formula	space group	theory	total (electronic + ionic) dielectric constant
Cu2GaAlS4	I-4, tetragonal	r2SCAN	8.8